Computed values

Crystal & Space group & Case & Theory & Remark & Result & measured \\
\hline
AsP$_{2}$Sr & P$\bar{1}$ & - & PBEsol & doubtful: the gap is so narrow that the bands may be inverted & m$_{h}$* (harmonic average over directions) 0.363 m_e & - \\
Ge$_{2}$Y & P6/mmm & - & RPA@r2SCAN & - & E$_{f}$ -0.5 eV atom⁻¹ & - \\
B$_{6}$Ir$_{21}$Sn$_{2}$ & Fm$\bar{3}$m & at 20 GPa & r²SCAN & - & volume per atom 12 A^3/atom & - \\
Ga$_{6}$NiSr & P4/mmm & - & HSEsol & - & mean density of states in a window of roughly ±0.2 eV centred on E$_{F}$ 0.219 states/eV per atom & - \\
LiS8 & Cm & at 3 GPa & WC & - & computed energy gap 0.0 eV & - \\
CaVNO$_2$ & I4/mcm & - & PET-OMat-S (machine-learned potential) & - & bulk modulus K 178 GPa & - \\
Al$_{2}$C$_{3}$Ti$_{5}$ MAX phase & - & (11$\bar{2}$0) plane strained biaxially by -2% & HSE12 & - & mean density of states in a window of roughly ±0.2 eV centred on E$_{F}$ 0.205 states/eV per atom & - \\
NaC$_{9}$H$_{7}$O$_{7}$ & P$\bar{1}$ & [001] axis strained uniaxially by -1.5% & HSE06 & doubtful & m$_{h}$* (harmonic average over directions) 2.390 m_e & - \\
AlS$_{3}$Ti & Pnma & - & SevenNet-0 (machine-learned potential) & - & E$_{f}$ -1.1 eV atom⁻¹ & - \\
Mg$_{6}$PtRh$_{2}$ & P$\bar{3}$m1 & (0001) plane strained biaxially by +2% & MS0 & - & mean density of states in a window of roughly ±0.2 eV centred on E$_{F}$ 0.268 states/eV per atom; total energy per atom referenced to zero strain 8.154 meV atom⁻¹; average in-plane normal stress (+ tensile, − compressive) 3.922 GPa & - \\
AlCoNiSi$_{2}$ & Pm & - & LDA & doubtful: it includes the strain energy of another functional's geometry & E$_{f}$ -0.6 eV atom⁻¹ & - \\
BiO$_{2}$SbSe & Cmmm & (001) plane strained biaxially by -0.75% & PBEsol & - & total energy per atom referenced to zero strain 1.243 meV atom⁻¹; average in-plane normal stress (+ tensile, − compressive) -1.408 GPa & - \\
CSi$_{5}$Sn$_{2}$ & I$\bar{4}$ & +3.6% biaxial strain in (001), no Poisson relaxation & LMBJ & - & computed energy gap 0.5 eV & - \\
Ta$_{4}$V$_{3}$ & P6/mmm & - & HSE06 & - & mean density of states in a window of roughly ±0.2 eV centred on E$_{F}$ 0.712 states/eV per atom; Hill shear modulus 57.28 GPa; E$_{VRH}$ 157.6 GPa; c$_{11}$ 266.2 GPa; c$_{12}$ 189.8 GPa; c$_{13}$ 164.8 GPa & - \\
GeS$_{2}$Y$_{3}$ & C2/c & - & r²SCAN & - & D$_{calc}$ 4.918 g/cm^3; mean nearest-neighbour (NN) spacing 2.824 Å; lattice parameter a 6.941 Å; lattice parameter b 12.00 Å; c lattice constant 6.940 Å; conventional unit cell angle β 109.5 ° & - \\
Na$_{2}$O & I4$_{1}$/amd & - & r²SCAN & - & D$_{calc}$ 2.260 g/cm^3; mean nearest-neighbour (NN) spacing 2.235 Å; lattice parameter a 7.522 Å; c lattice constant 3.219 Å; average distance from the Na site to its 2 nearest neighbors 2.235 Å & Na2O (Fm-3m): density 2.395 g/cm³ \\
BaF$_{6}$Ir & R$\bar{3}$m & [11$\bar{2}$0] axis strained uniaxially by -3% & SevenNet-0 (machine-learned potential) & - & total energy per atom referenced to zero strain 1.035 meV atom⁻¹; uniaxial tensile stress (negative in compression) -0.614 GPa & - \\
BaSn$_{4}$Sr & P2/m & - & r²SCAN & - & E$_{f}$ -0.6 eV atom⁻¹ & - \\
CoFePdPt & I$\bar{4}$m2 & - & SevenNet-l3i5 (machine-learned potential) & without LO-TO splitting & ω$_{max}$(Γ) 224 cm-1 & - \\
OSc$_{2}$Yb$_{2}$ & P4/mmm & at 8 GPa & PBEsol & - & lattice parameter a 4.660 Å; c lattice constant 4.212 Å; D$_{calc}$ 8.205 g/cm^3; mean nearest-neighbour (NN) spacing 2.403 Å; average distance from the Yb site to its 2 nearest neighbors 2.330 Å & - \\
CdPbSe$_{3}$Sn$_{2}$Te & C2 & - & LDA & doubtful: it includes the strain energy of another functional's geometry & ΔE relative to the Pmmm configuration 0.372 meV atom⁻¹ & - \\
BiMg$_{6}$NSb & F$\bar{4}$3m & (001) plane strained biaxially by +3% & r²SCAN & - & volume per atom 20 A^3/atom & - \\
HfO$_{4}$Sn & P$\bar{4}$m2 & at 6 GPa & r²SCAN & - & average electron effective mass 0.32 m_e & - \\
triclinic HgCaBaP2 & P1, No. 1 & P1 ordering, 57% unlike pairs & LDA & - & computed energy gap 0.4 eV & - \\